{"formula": "Al6PAs3Sb2", "sg": "P1", "case": "Ge replacing As (GeAs) (site 3 of 3), sublattice concentration 1/6", "xc": "GGA-PBEsol", "remark": "doubtful: it includes the strain energy of another functional's geometry", "ΔE_sub [eV]": 1.42}
{"formula": "Sc3AlN4", "sg": "Cmmm", "case": "Ge substituting for N (next to 1 Al and 5 Sc), 1 in 16", "xc": "GGA-PBE", "remark": "doubtful: it includes the strain energy of another functional's geometry", "ΔE_sub [eV]": 7.17}